Calculated properties

CoNi3Cu2 [Pmn21], (100) surface, 3.7 Å film by DFT-r2SCAN => γ_surf 2.20 J/m^2
Au6CuAl2 (001) [Fmmm, No. 69], 18.6 Å film by PET-OMat-S (machine-learned potential) => γ_surf 0.89 J/m^2
HfTi2C2N [I4mm], (110) surface, 4.4 Å film by SevenNet-l3i5 (machine-learned potential) => γ_surf 1.45 J/m^2
LuH2O2Cl [P21/m], (010) surface, 6.9 Å film by DFT-PBEsol => γ_surf 0.56 J/m^2
Hf2Zr3Rh3 (010) [Immm, No. 71], 11.7 Å film by DFT-PBEsol => γ_surf 1.60 J/m^2
CdGa2HfO6 (10-10) [P-3m1, No. 164], 5.9 Å film by DFT (LDA) (remark: doubtful: it includes the strain energy of another functional's geometry) => γ_surf 0.88 J/m^2
LaYZn2In2 (11-20) [P-3m1, No. 164], 9.3 Å film by vdW-DF3-opt2 (remark: doubtful: it includes the strain energy of another functional's geometry) => γ_surf 1.22 J/m^2
BaAg2Al (10-10) [P63/mmc, No. 194], 4.0 Å film by DFT-HSE06 (remark: doubtful: it includes the strain energy of another functional's geometry) => γ_surf 0.82 J/m^2
CaRhBi (100) [Pnma, No. 62], 3.6 Å film by r2SCAN+SOC (remark: doubtful: it includes the strain energy of another functional's geometry) => γ_surf 0.72 J/m^2
ScCuGa2 (010) [Cmcm, No. 63], 9.6 Å film by DFT-r2SCAN => γ_surf 1.24 J/m^2
Nb2RuSi2 (100) [P4/mbm, No. 127], 6.1 Å film by DFT-PBEsol => γ_surf 2.79 J/m^2
Pb4O2SBr2 (010) [C2/m, No. 12], 8.1 Å film by r2SCAN+rVV10 => γ_surf 0.49 J/m^2